TmBe3N3 (P63/mmc) was studied in r2SCAN, where its formation energy from the elements equals -1.28 eV/atom.
Cd2ZnCl6 (P-31m) was studied in r2SCAN+D4, averaged at 300 K, where its average hole effective mass equals 2.81 m0.